Simulation summary

PdAuO2 (P2/m) by GGA-PBEsol → volume 14 Å³ per atom
Ge5S2SeTe2 (C2/m) by r²SCAN → volume 23 Å³ per atom